DFT results

bare Ru(0001) vs. hydroxylated m-ZrO$_{2}$($\bar{1}$11), σ(μ-OH) = 4.5 nm⁻², initial uptake of bis(ethylcyclopentadienyl)ruthenium after the inhibitor acetylacetone (enol) (100 Pa; a full layer wherever it stays), gas-phase precursor at a pressure of 10 Pa / transition-state theory on rev-vdW-DF2//r²SCAN+rVV10 (no better than guessing on published processes) (remark: this method missed its lab check on sticking probabilities; first steps on ideal surfaces, not a film's selectivity; this approach missed its lab check on selectivity; uptake on Ru(0001) is rough; uptake on ZrO2 may be too low) / log10 of the uptake rate ratio of Ru(0001) to ZrO$_{2}$ at 150 °C 59.9 / log10 of the uptake rate ratio of Ru(0001) to ZrO$_{2}$ at 250 °C 48.5 / log10 of the uptake rate ratio of Ru(0001) to ZrO$_{2}$ at 350 °C 40.8